{"formula": "aluminum vanadium oxide (AlVO₄)", "sg": "#12", "xc": "r2SCAN meta-GGA", "remark": "without LO-TO splitting", "highest zone-center phonon frequency [cm-1]": 981}
{"formula": "SrCuScTeS2", "sg": "Cmcm", "xc": "r2SCAN meta-GGA", "remark": "without LO-TO splitting", "highest zone-center phonon frequency [cm-1]": 306}
{"formula": "orthorhombic CsClO₄", "xc": "r2SCAN meta-GGA", "remark": "without LO-TO splitting", "highest zone-center phonon frequency [cm-1]": 1181}
{"formula": "Pr₃WO₆Cl₃", "sg": "#176", "xc": "r2SCAN meta-GGA", "remark": "without LO-TO splitting", "highest zone-center phonon frequency [cm-1]": 781}
{"formula": "InBF₄", "sg": "#31", "xc": "r2SCAN meta-GGA", "remark": "has imaginary modes; without LO-TO splitting", "highest zone-center phonon frequency [cm-1]": 1061}
{"formula": "vanadium oxide (VO₂)", "sg": "#12", "xc": "r2SCAN+U", "remark": "has imaginary modes; without LO-TO splitting", "highest zone-center phonon frequency [cm-1]": 834, "experiment": "VO2 (low-temperature phase, P21/c): highest zone-centre phonon 710 cm⁻¹ (infrared-active, E perpendicular to a_m, infrared spectroscopy)"}
{"formula": "lanthanum chromium nitride (La₃Cr₂N₆)", "sg": "#139", "xc": "r2SCAN meta-GGA", "remark": "has imaginary modes; without LO-TO splitting", "highest zone-center phonon frequency [cm-1]": 639}
{"formula": "SrLaTa₂O₃N₃", "sg": "#1", "xc": "r2SCAN meta-GGA", "remark": "without LO-TO splitting", "highest zone-center phonon frequency [cm-1]": 946}
{"formula": "barium bismuth fluoride (Ba₃Bi₂F₁₂)", "sg": "#1", "xc": "r2SCAN meta-GGA", "remark": "has imaginary modes; without LO-TO splitting", "highest zone-center phonon frequency [cm-1]": 485}
{"formula": "rubidium iridium fluoride (Rb₂IrF₆)", "sg": "#164", "xc": "r2SCAN meta-GGA", "remark": "without LO-TO splitting", "highest zone-center phonon frequency [cm-1]": 600}
{"formula": "BaBiAsO₆", "sg": "#149", "xc": "r2SCAN meta-GGA", "remark": "without LO-TO splitting", "highest zone-center phonon frequency [cm-1]": 658}
{"formula": "FeBO₃", "sg": "#62", "xc": "r2SCAN+U", "remark": "without LO-TO splitting", "highest zone-center phonon frequency [cm-1]": 1323}
{"formula": "Cu₂C₅NH₄SBr", "sg": "#7", "xc": "r2SCAN meta-GGA", "remark": "without LO-TO splitting", "highest zone-center phonon frequency [cm-1]": 3186}
{"formula": "jervisite (NaScSi₂O₆)", "xc": "r2SCAN meta-GGA", "remark": "without LO-TO splitting", "highest zone-center phonon frequency [cm-1]": 1030}
{"formula": "cadmium beryllium selenide (CdBeSe₂)", "sg": "#26", "xc": "r2SCAN meta-GGA", "remark": "without LO-TO splitting", "highest zone-center phonon frequency [cm-1]": 514}
{"formula": "indium niobium fluoride (InNbF₆)", "sg": "#225", "xc": "r2SCAN meta-GGA", "remark": "has imaginary modes; without LO-TO splitting", "highest zone-center phonon frequency [cm-1]": 667}
{"formula": "Sn2(SO4)3", "sg": "P-1", "xc": "r2SCAN meta-GGA", "remark": "without LO-TO splitting", "highest zone-center phonon frequency [cm-1]": 1342}
{"formula": "orthorhombic Ca₂Ge", "xc": "r2SCAN meta-GGA", "remark": "without LO-TO splitting", "highest zone-center phonon frequency [cm-1]": 231}
{"formula": "bismuth vanadium oxide (Bi₄V₂O₁₁)", "sg": "#8", "xc": "r2SCAN meta-GGA", "remark": "without LO-TO splitting", "highest zone-center phonon frequency [cm-1]": 954}
{"formula": "AlPS4", "sg": "I-4", "xc": "r2SCAN meta-GGA", "remark": "without LO-TO splitting", "highest zone-center phonon frequency [cm-1]": 547}
{"formula": "hexagonal RbZnF3", "sg": "P63/mmc", "xc": "r2SCAN meta-GGA", "remark": "without LO-TO splitting", "highest zone-center phonon frequency [cm-1]": 510}
{"formula": "BiTa7O19", "sg": "P6322", "xc": "r2SCAN meta-GGA", "remark": "without LO-TO splitting", "highest zone-center phonon frequency [cm-1]": 996}
{"formula": "sarcopside-type Co₃(PO₄)₂", "xc": "r2SCAN+U", "remark": "without LO-TO splitting", "highest zone-center phonon frequency [cm-1]": 1138}
{"formula": "YAsS", "sg": "#62", "xc": "r2SCAN meta-GGA", "remark": "without LO-TO splitting", "highest zone-center phonon frequency [cm-1]": 281}